{"compound": "tetragonal TmTaGe", "space_group": "P4/nmm", "method": "r²SCAN", "density [g/cm³]": 11.48, "energy above competing phases [meV/atom]": -7, "states at Fermi level [per eV per atom]": 0.35}